formula & space group & method & mean atomic volume [Å^3/atom] \\
\hline
Zr$_{2}$ReIn & P4/mmm, No. 123 & r2SCAN & 20 \\